[r2SCAN meta-GGA] BaSn2 (P-3m1), (10-11) surface, ending in Sn over Ba: tensile surface stress τ averaged over in-plane directions = 1.0 N/m
[r2SCAN meta-GGA] MgO (Fm-3m), Ti migration by the interstitial mechanism, rock-salt, charge +4 (remark: In r2SCAN another form that isn't compact lies up to 0.3 eV below the one that the barrier counts from): energy barrier for three-dimensional migration = 2.43 eV
[r2SCAN+rVV10] FeTaTe3 (P21/m), (101) surface, ending in Te over Te and Ta: sphere-integrated magnetic moment of the topmost tantalum atoms = 0.26 Bohr magnetons, sphere-integrated magnetic moment of the topmost iron atoms = 2.81 Bohr magnetons
[HSE06 hybrid DFT] Cu3Ta7O19 (P63/m), O vacancy, site 4e at 0 0 0.16 (remark: further charges may be stable): (2+/1+) CTL above the VBM = 1.50 eV, (2+/1+) CTL below the CBM = 0.92 eV, (1+/0) CTL above the VBM = 1.79 eV, (1+/0) CTL below the CBM = 0.62 eV
[r2SCAN meta-GGA] CuGaSeS (010) (Cc), Cu-terminated, with GaSeS beneath: surface energy = 0.49 J m-2
[r2SCAN with HSE06 band edges] YIn3S6 (P21/m), Sn on In's site, site 2e at 0.98 0.25 0.7, in the growth that favours it most: formation energy in the +1 charge state with the Fermi level at the valence band maximum = -1.13 eV, formation energy in the -1 charge state with the Fermi level at the valence band maximum = 2.25 eV
[r2SCAN meta-GGA] Sc6In2O (Fm-3m), dilute solid solution of silver (remark: it replaces In; with a chemical potential of -1.53 eV for the replaced atom): dissolution energy from the elemental solute = -0.41 eV
[r2SCAN+rVV10] Bi2S0.75Se2.25 (Pnma), chemically disordered alloy: E_f = -0.43 eV atom⁻¹